DFT results

- Zr(NEtMe)4 adsorbed on chlorinated rutile TiO2(110), with 2.6 terminal Cl and 2.6 bridging Cl per nm², coverage 0.44 per nm², intact: r2SCAN+rVV10 (remark: not checked against measurements; the gap nearly closes, so it's sensitive to the cell and method; depends on the slab's thickness) adsorption energy (negative if bound) -1.74 eV
- aniline adsorbed on hydroxylated α-Al2O3(1-102), with 4.1 terminal OH and 4.1 bridging OH per nm², coverage 0.82 per nm², intact: ωB97M-V//r2SCAN+rVV10 (remark: not checked against measurements) adsorption energy (negative if bound) -2.13 eV
- H2O* on Si-terminated PtSi(011) (b < a < c) at a preadsorbed Si coverage of 15.8 nm⁻², slab area 1.58 × 10⁻¹⁴ cm² per cell: rev-vdW-DF2 (remark: this method missed its lab check on clean surfaces; the surface itself rearranges; the search may have missed a lower arrangement of the layer) adsorption energy E_ads (negative = bound) -0.30 eV, change in adsorption energy relative to the clean surface (positive = weaker binding) 0.24 eV
- CoCp(CO)2 adsorbed on Co/Si-terminated CoSi(100) precovered with 1.9 (Cp) per nm², slab area 1.56 × 10⁻¹⁴ cm² per cell: rev-vdW-DF2 (remark: this method missed its lab check on clean surfaces; an adsorbed state may be short-lived) adsorption energy E_ads (negative = bound) -1.98 eV, change in adsorption energy relative to the clean surface (positive = weaker binding) 0.25 eV
- H2_ads on rhodium (100): RPBE//rev-vdW-DF2 (remark: the same calculation in rev-vdW-DF2 missed its lab check; some starts fell apart, so it may be short-lived) adsorption energy E_ads (negative = bound) 0.05 eV
- TaCl5 adsorbed on α-cristobalite SiO2(101) with 4.9 F per nm², coverage 0.61 per nm², intact: ωB97M-V//r2SCAN+rVV10 (remark: not checked against measurements) adsorption energy (negative if bound) -0.61 eV
- MoF6 on fluorinated r-SnO2(110) with terminal and bridging F densities of 4.7 and 4.7 nm⁻², adsorbed without dissociation, 0.78/nm²: ωB97M-V//r2SCAN+rVV10 (remark: not checked against measurements; depends on the slab's thickness) adsorption energy (negative if bound) -0.36 eV
- CH3CH2I adsorbed on Mo(110) precovered with 2.3 (EtCp) per nm², 1.75 nm² cell: RPBE//rev-vdW-DF2 (remark: the same calculation in rev-vdW-DF2 missed its lab check on clean surfaces) adsorption energy E_ads (negative = bound) 0.54 eV
- NiCp(NO) adsorbed on Ni/Si-terminated NiSi(111) precovered with 2.6 N(CH3)2 per nm², 1.16 nm² cell: RPBE//rev-vdW-DF2 (remark: the same calculation in rev-vdW-DF2 missed its lab check on clean surfaces; the layer rearranges into a higher form than its reference, and a lower one may exist; an adsorbed state may be short-lived) adsorption energy E_ads (negative = bound) 0.20 eV, change in adsorption energy relative to the clean surface (positive = weaker binding) 1.52 eV
- Ti(OMe)4 adsorbed on bare monoclinic HfO2(-111), adsorbed without dissociation, 0.76/nm²: HSE06-D3//r2SCAN+rVV10 (remark: not checked against measurements; counts from the monomer, though the vapour can be largely dimers) adsorption energy (negative if bound) -3.89 eV
- C6H6_ads on iridium (100): r2SCAN+rVV10//rev-vdW-DF2 (remark: the same calculation in rev-vdW-DF2 missed its lab check) adsorption energy E_ads (negative = bound) -3.58 eV, E_f (vs. CH4(g), H2(g)) 3.69 eV
- Al(C2H5)3 adsorbed on the Cl-precovered (6.8 nm⁻²), Al/Ir-terminated IrAl(110) surface, slab area 1.02 × 10⁻¹⁴ cm² per cell: r2SCAN+rVV10//rev-vdW-DF2 (remark: the same calculation in rev-vdW-DF2 missed its lab check on clean surfaces; an adsorbed state may be short-lived; it may split as it lands) adsorption energy E_ads (negative = bound) -1.43 eV
- pyridine adsorbed on GaN(10-10), with one F on each top Ga and one H on each top N, adsorbed without dissociation, 1.01/nm²: HSE06-D3//r2SCAN+rVV10 (remark: not checked against measurements) adsorption energy (negative if bound) -0.80 eV
- IrCl3 adsorbed on Si-terminated IrSi(011) (axes b < a < c) carrying 8.3 preadsorbed I per nm², slab area 1.57 × 10⁻¹⁴ cm² per cell: rev-vdW-DF2 (remark: this method missed its lab check on clean surfaces; the layer rearranges into a higher form than its reference, and a lower one may exist; it may split as it lands) adsorption energy E_ads (negative = bound) -2.64 eV
- Al(CH3)2Cl_ad on the mixed Al–Ni termination of NiAl(110) already covered by Ni adatoms at an areal density of 22.4 nm⁻², slab area 0.94 × 10⁻¹⁴ cm² per cell: r2SCAN+rVV10//rev-vdW-DF2 (remark: the same calculation in rev-vdW-DF2 missed its lab check on clean surfaces; the surface itself rearranges; may include the slab's own magnetism; the program warned about an electronic state; the layer rearranges into a higher form than its reference, and a lower one may exist) adsorption energy E_ads (negative = bound) -2.69 eV, change in adsorption energy relative to the clean surface (positive = weaker binding) -1.41 eV
- Al(CH3)3_ad on the CoAl(110) facet terminated by both Al and Co and already bearing PF3 at a surface density of 3.3 nm⁻², slab area 0.91 × 10⁻¹⁴ cm² per cell: RPBE//rev-vdW-DF2 (remark: the same calculation in rev-vdW-DF2 missed its lab check on clean surfaces; it may split as it lands) adsorption energy E_ads (negative = bound) 0.94 eV
- Al centre with 3 N(CH3)2 groups adsorbed at the Al/Ru-terminated (110) face of RuAl: optB88-vdW//rev-vdW-DF2 (remark: the same calculation in rev-vdW-DF2 missed its lab check) adsorption energy E_ads (negative = bound) -2.93 eV, E_f (vs. Al(s), CH4(g), NH3(g), H2(g)) 1.70 eV
- PH3 adsorbed on bare β-Si3N4(10-10), coverage 0.76 per nm², intact: r2SCAN+rVV10 (remark: not checked against measurements) adsorption energy (negative if bound) -1.32 eV
- CoCp(CO)2 adsorbed on Si(111), with one CH3 on each top Si atom, coverage 0.87 per nm², intact: ωB97M-V//r2SCAN+rVV10 (remark: not checked against measurements) adsorption energy (negative if bound) -0.47 eV
- MoCl4 on Si-terminated tetragonal MoSi2(112) with 4.0 N(CH3)2 nm⁻² preadsorbed, slab area 1.24 × 10⁻¹⁴ cm² per cell: rev-vdW-DF2 (remark: this method missed its lab check on clean surfaces; the surface itself rearranges; a bond is so stretched that an adsorbate may be little more than its pieces; the layer rearranges into a higher form than its reference, and a lower one may exist; an adsorbed state may be short-lived) adsorption energy E_ads (negative = bound) -0.60 eV
- atomic Br adsorbed on Al-terminated D023-ZrAl3(110): r2SCAN+rVV10//rev-vdW-DF2 (remark: the same calculation in rev-vdW-DF2 missed its lab check) adsorption energy E_ads (negative = bound) -3.71 eV, E_f (vs. HBr(g), H2(g)) -2.02 eV
- CO adsorbed on tetragonal SrTiO3(001) with a hydroxylated SrO termination carrying 3.3 OH shared between two Sr atoms and 3.3 lattice OH per square nanometre, adsorbed without dissociation, 0.83/nm²: ωB97M-V//r2SCAN+rVV10 (remark: not checked against measurements; the real surface's reconstruction is left out; the surface is metastable, as it has a lower form; a bond of the surface opens) adsorption energy (negative if bound) -0.06 eV
- C2H2 adsorbed on N-precovered (11.8 nm⁻²) Si-terminated Mo3Si(110), slab area 1.35 × 10⁻¹⁴ cm² per cell: optB88-vdW//rev-vdW-DF2 (remark: the same calculation in rev-vdW-DF2 missed its lab check on clean surfaces; the surface itself rearranges; the layer rearranges into a higher form than its reference, and a lower one may exist; the layer has a lower arrangement that the search missed; may include a further rebuilding of the surface) adsorption energy E_ads (negative = bound) -2.35 eV, change in adsorption energy relative to the clean surface (positive = weaker binding) -0.15 eV
- Si2H6 adsorbed on Cl-precovered (9.5 nm⁻²) Si-terminated NiSi2(111), slab area 1.15 × 10⁻¹⁴ cm² per cell: RPBE//rev-vdW-DF2 (remark: the same calculation in rev-vdW-DF2 missed its lab check on clean surfaces; the surface itself rearranges) adsorption energy E_ads (negative = bound) 0.14 eV, change in adsorption energy relative to the clean surface (positive = weaker binding) -0.06 eV
- Si(CH3)3(OH)_ads on tungsten (110): r2SCAN+rVV10//rev-vdW-DF2 (remark: the same calculation in rev-vdW-DF2 missed its lab check) adsorption energy E_ads (negative = bound) -1.23 eV, formation energy (gas-phase reference states: CH4, SiH4, H2O, H2) -1.40 eV
- CH3CHCH2 on the Ni-terminated (100) surface of δ-Ni2Si (axes b < a < c) bearing 13.4 Si atoms per nm², slab area 1.05 × 10⁻¹⁴ cm² per cell: r2SCAN+rVV10//rev-vdW-DF2 (remark: the same calculation in rev-vdW-DF2 missed its lab check on clean surfaces; the surface itself rearranges) adsorption energy E_ads (negative = bound) -2.06 eV, change in adsorption energy relative to the clean surface (positive = weaker binding) -0.51 eV
- BH3 adsorbed on a (10-15) ruthenium surface already carrying 1.8 acetylacetonate groups per square nanometer, 1.69 nm² cell, acac: acetylacetonate: optB88-vdW//rev-vdW-DF2 (remark: the same calculation in rev-vdW-DF2 missed its lab check on clean surfaces) adsorption energy E_ads (negative = bound) -2.74 eV
- AlMe2(OiPr) adsorbed on bare Cu2O(111), adsorbed without dissociation, 0.81/nm²: ωB97M-V//r2SCAN+rVV10 (remark: not checked against measurements; counts from the monomer, though the vapour can be largely dimers; at best metastable, as a reacted form is lower in r2SCAN+rVV10) adsorption energy (negative if bound) -3.32 eV
- SiH3N(CH3)2 adsorbed on I-precovered (5.2 nm⁻²) Si-terminated NbSi2(10-12), slab area 1.53 × 10⁻¹⁴ cm² per cell: RPBE//rev-vdW-DF2 (remark: the same calculation in rev-vdW-DF2 missed its lab check on clean surfaces; an adsorbed state may be short-lived) adsorption energy E_ads (negative = bound) 0.96 eV
- H2 adsorbed on Cl-precovered (9.9 nm⁻²) Si-terminated CoSi2(111), slab area 1.12 × 10⁻¹⁴ cm² per cell: r2SCAN+rVV10//rev-vdW-DF2 (remark: the same calculation in rev-vdW-DF2 missed its lab check on clean surfaces; the surface itself rearranges; the layer rearranges into a lower form than its reference; may include a further rebuilding of the surface) adsorption energy E_ads (negative = bound) -0.04 eV, change in adsorption energy relative to the clean surface (positive = weaker binding) 0.00 eV
- HNMe2 adsorbed on 4H-SiC(000-1), with one H on each top C atom, adsorbed without dissociation, 1.02/nm²: ωB97M-V//r2SCAN+rVV10 (remark: not checked against measurements) adsorption energy (negative if bound) -0.36 eV
- SiHCl3/InP(110) adsorption system with a bare substrate, adsorbed without dissociation, 0.68/nm²: RPBE-D3//r2SCAN+rVV10 (remark: the same calculation in r2SCAN+rVV10 missed its lab check; at best metastable, as a reacted form is lower in r2SCAN+rVV10) adsorption energy (negative if bound) -0.36 eV